Calculated properties

When Al on Y's site paired with one Y vacancy in YAl$_3$ (space group P6$_3$/mmc) is calculated with r2SCAN (remark: this method missed its lab check on diffusion in compounds), the basal-plane migration energy is 3.32 eV, the activation energy for diffusion in the basal plane (formation + migration), stoichiometric crystal at 300 °C is 6.51 eV, the c-axis migration barrier is 3.21 eV and the defect formation energy plus migration barrier along the c axis, stoichiometric crystal at 300 °C is 6.40 eV.
When a vacancy of Ga next to interstitial H in InGaZnO4 (space group P2/m) (Ga and Zn ordered in rows, charge -1, spin 1/2, about C1 symmetry, nucleus: In with 6 O at 2.12 to 2.26 Å, 4.76 Å from the atom with the most spin) is calculated with r²SCAN on HSE06 geometries (remark: this charge is never the stable one), the C$_Q$(¹¹⁵In) is 175 MHz and the Voronoi atomic spin population ρ is 0.000 electrons.
We ran r²SCAN ΔSCF on r²SCAN+rVV10 geometries on a Cl atom (in C2H6ClSi; bonded to Si; accepting an H bond from N) of the adsorbed product of the step N-H* + SiMe3Cl → N-SiMe2Cl* + CH4 on (0001) face of beta-Si$_3$N$_4$ bearing 6.0 NH$_2$ and 6.0 NH species per square nanometre (coverage 0.67 × 10¹⁴ cm⁻²) (remark: its lab check passed, but had no case like this; the product may have lower forms) and found that its Cl 2p3/2 binding energy (referenced to the vacuum level of the adsorbate-free surface, calibrated to one measured line) is 203.76 eV.
We ran HSE06 on Mg on Hf's site next to a vacancy of O in monoclinic HfO2 (space group P21/c) (charge +1, spin 1/2, on the O site with 3 Hf at a mean 2.08 Å, about C1 symmetry, nucleus: Hf with 7 O at 2.08 to 2.29 Å, 3.88 Å from the atom with the most spin) (remark: this charge is never the stable one; the isotropic part lacks core polarization) and found that its ¹⁷⁷Hf A-tensor eigenvalue of smallest magnitude is -2.06 MHz, its hafnium-177 hyperfine interaction tensor eigenvalue with the middle absolute value is -2.15 MHz and its hafnium-177 hyperfine interaction tensor eigenvalue farthest from zero is -2.27 MHz.
We ran r2SCAN on an In atom (bonded to 6 O at 2.07 to 2.30 Å) in amorphous In-Ga-Zn-O (In:Ga:Zn = 5:1:3) (undefected host, quenched structure no. 2) (remark: such values missed their lab check, which had only other elements; a learned potential made the glass) and found that its ¹¹⁵In NMR quadrupolar coupling parameter C_Q is -207 MHz and its quadrupolar asymmetry parameter η$_Q$ is 0.63.
When Ge–H bond oxidation in GeH(GeH$_3$)$_2$-H (Ge cluster model) by aqueous HO$_2$⁻ (oxidation by a one-step mechanism, 1 mol dm⁻³ etchant, 2 explicit water molecules added) is calculated with ωB97M-V/C-PCM//B3LYP-D4 (remark: this method missed its lab check; B3LYP-D4 and ωB97M-V disagree, so the saddle may be misplaced; probably too high, as this functional overestimates saddles with a long O-O bond; ωB97M-V's barriers for Ge and SiGe are far above those from measured etch rates), the Gibbs free energy barrier at 25 °C (largest rise from the reactants or any preceding minimum) is 146.5 kJ/mol and the decadic logarithm of the Eyring–Polanyi rate per bond in s⁻¹ at 25 °C with etchant at 1 mol dm⁻³ is -12.9.
When slip by 1/3[-1-123] on (11-22) in zinc(II) oxide (ZnO) (space group P6$_3$mc) (d = 1.04 Å between the atomic planes on either side of the cut) is calculated with PBEsol on r²SCAN geometries (remark: not checked against measurements), the unstable stacking fault energy γ$_{usf}$ with relaxation only normal to the slip plane is 1601 mJ/m².
When the elementary step NH$_3$* → NH$_2$* + H* at the Hf/N-terminated (100) surface of HfN is calculated with rev-vdW-DF2 (remark: not checked against measurements; the program warned about an electronic state), the Δ$_r$E for separately adsorbed species is -0.43 eV.